{"compound": "Y2Ru3Ge5", "space_group": "C2/c", "system": "point defect Sn_Ge (4-fold site), 1 in 20", "method": "HSE", "calculated energy gap between occupied and unoccupied states [eV]": 0.091}
{"compound": "AgAuPdSn (11-20) surface", "space_group": "P3m1", "system": "9.2 Å film", "method": "HSE03", "remark": "doubtful: it includes the strain energy of another functional's geometry", "surface energy [J m-2]": 0.64}